DFT results

Crystal & Symmetry & Method & E_form [eV/atom] \\
\hline
ordered Hf0.5Ti0.5Zn & Fm-3m & PET-OMAD-S (machine-learned potential) & -0.21 \\
Sc5InGaN7 & R3m & GGA-PBEsol & -1.45 \\